Computed values

Calculations on the (110) surface of orthorhombic BeSiN2 (space group Pna21) with r²SCAN yield an ionization potential of 5.49 eV.
Calculations on As2CaCdZn (space group P2_1/m) (temperature: 300) with Boltzmann equation in PET-MAD, on a structure that the potential relaxed and DFT didn't yield a MLIP-BTE ⟨κ_lat⟩ at 300 K of 2.26 W/(m K), a lattice thermal conductivity along the most conductive direction at 300 K from the Boltzmann transport equation with a machine-learned potential of 2.55 W/(m K), a κ_L along the lowest-κ direction at 300 K (MLIP, BTE) of 1.93 W/(m K), a max/min LTC anisotropy at 300 K (MLIP-BTE) of 1.32, an isotopically pure mean κ_L at 300 K (MLIP, BTE) of 2.27 W/(m K) and an average phonon broadening relative to mode frequency at 300 K from the BTE with a machine-learning force field of 3.16 %.
Calculations on the (102) surface of TaSi2 (space group I4/mmm) with GGA-PBEsol yield a work function Φ of 4.65 eV. As measured, TaSi2 (P6222) has a work function of 4.71 eV (298 K).
With r²SCAN, we obtain for B2NiTaV (space group Imm2) a modulus of rigidity (G) of 198 GPa and an E-modulus of 482 GPa.
Calculations on Al2S4SeSi (space group Imm2) with r²SCAN yield a crystal density of 2.63 g/cm³, an E_compound − E_competing phases of 35 meV atom⁻¹ and a crystal binding energy relative to isolated atoms of 4.26 eV per atom.
With r²SCAN, we obtain for AlRh3Zn2 (space group P4/mmm) a crystal density of 9.76 g/cm³, an E_compound − E_competing phases of -1 meV atom⁻¹, a crystal binding energy relative to isolated atoms of 4.53 eV per atom and a D(E_F) of 0.33 per eV per atom.
Calculations on MnNi2S2Se (space group P6_3/mmc) with r²SCAN yield a net magnetic moment μ of 0.00 Bohr magnetons per atom.
Calculations on Cu2CmBS4 (space group P3_121) with r²SCAN yield a crystal density of 6.19 g/cm³, an E_compound − E_competing phases of 14 meV atom⁻¹ and a crystal binding energy relative to isolated atoms of 4.67 eV per atom.
With r²SCAN+rVV10, we obtain for Ga2GeP4Zn (space group I-42m) an atomic volume of 19.9 Å^3/atom.
With HSE06 with spin-orbit coupling where it matters, at 300 K, we obtain for In2ZrS5 (space group P-3m1) a HSE06 electron DOS mass of 1.89 m_e.
Calculations on Mg2O4Pb (space group Imma) with HSE06 yield a calculated band gap E_g of 2.54 eV.
Calculations on the (10-10) surface of TlTiS2 (space group P63/mmc) with r²SCAN yield a surface energy γ of 0.41 J m⁻².
Calculations on the (001) surface of As4CdGeIn2 (space group I-4) with r²SCAN+rVV10 yield a surface energy γ of 0.84 J m⁻².
Calculations on Co3RhSn3Ge3Te6 (space group R-3) with strained cells' levels (r²SCAN, without spin-orbit coupling) yield an electron DP constant of 2.3 eV.
Calculations on BaO (space group P6_3/mmc) with a symmetry test for piezoelectricity yield a maximum thickness-extensional electromechanical coupling k_t² of 0.0 %, a maximum longitudinal piezoelectric strain coefficient of 0.0 pC/N, a magnitude of d_33 along [001] of 0.0 pC/N, a maximum longitudinal piezoelectric stress coefficient of 0.00 C/m², a highest e31,f of a substrate-clamped film of 0.00 C/m² and a g_33,max of 0.0 mV m/N.
With r²SCAN+rVV10, we obtain for gamma-GaSe a crystal density of 5.04 g/cm³, an E_compound − E_competing phases of -90 meV atom⁻¹ and a crystal binding energy relative to isolated atoms of 3.54 eV per atom. Measurements on GaSe (hexagonal, layered) find a density of 5.03 g/cm³.
With r²SCAN+rVV10, we obtain for In4Ga3Al (space group I4/mmm) a current spin polarization (I_maj − I_min)/(I_maj + I_min) of 0.00 %, a root-mean-square Fermi speed ⟨v_F²⟩^(1/2) of 14.63 10⁵ m/s, a minimum plasma energy ħω_p over all directions of 10.05 eV, an electron mean free path–resistivity product λρ_0 of 7.3 10⁻¹⁶ Ω m², a product of bulk resistivity and mean free path along the most favourable axis of 7.2 10⁻¹⁶ Ω m² and a ρ_0λ along the worst transport axis of 7.5 10⁻¹⁶ Ω m².
With r²SCAN, we obtain for Mg10N2Sc3 (space group R-3m) a formation enthalpy of -0.59 eV per atom.
With r²SCAN+U, we obtain for Al4BaNi7O18Ti2 (space group P-1) a formation enthalpy of -2.40 eV per atom.
With r²SCAN+rVV10, we obtain for AgBa2P (space group Fm-3m) a formation enthalpy of -0.78 eV per atom.
With r²SCAN+rVV10, we obtain for Cl2NiSe2W (space group P3m1) (remark: the magnetic order is undecided) a maximum atomic magnetic moment μ_max of 1.57 μB, a μ_0M of 0.19 T and an energy of the lowest non-ferromagnetic order relative to the ferromagnetic state of 0.0 meV per magnetic atom.
Calculations on AgIr3Rh2Sb4Se6Te2 (space group P3) with r²SCAN+rVV10, with independent particles yield a film extinction coefficient at 365 nm of 2.38 and a thin-film refractive index (n) at λ = 365 nm of 3.47.
With r²SCAN, we obtain for Os4Ga12Al (space group C2/m) a formation enthalpy of -0.17 eV per atom.
With r²SCAN, we obtain for Cu4Si (space group P2_13) a formation enthalpy of -0.08 eV per atom.